crystal	system	theory	remark	pKa at 25 °C
reaction [Ge(OH)$_{5}$]⁻ + H$_{2}$O ⇌ [Ge(OH)$_{6}$]²⁻ + H⁺ in aqueous solution	-	r²SCAN-D4/SMD//B3LYP-D4 with no outer waters and a literature proton hydration energy	the same calculation in ωB97M-V/SMD missed its lab check; the method's mean absolute error on like measurements is 4.0 log units	20.2
the aqueous equilibrium [Rh(OH)3(H2O)3] ⇌ [Rh(OH)4(H2O)2]⁻ + H⁺	-	r²SCAN-D4/SMD//B3LYP-D4 with no outer waters and a literature proton hydration energy	the same calculation in ωB97M-V/SMD missed its lab check; the method's mean absolute error on like measurements is 4.0 log units	11.2
the aqueous equilibrium [Ga(C2HO4)(H2O)5]²⁺ ⇌ [Ga(C2O4)(H2O)4]⁺ + H2O + H⁺	ligand, in any protonation state: oxalate	DLPNO-CCSD(T)/CBS//B3LYP-D4 plus ωB97M-V/SMD solvation with no outer waters and a literature proton hydration energy	the same calculation in ωB97M-V/SMD missed its lab check; the method's mean absolute error on like measurements is 4.4 log units	-9.3
the aqueous equilibrium [Al(NH2OH)(H2O)5]³⁺ ⇌ [Al(NH2OH)(OH)(H2O)4]²⁺ + H⁺	ligand, in any protonation state: hydroxylamine	r²SCAN-D4/SMD//B3LYP-D4 with no outer waters and a literature proton hydration energy	the same calculation in ωB97M-V/SMD missed its lab check; the method's mean absolute error on like measurements is 4.0 log units	-2.5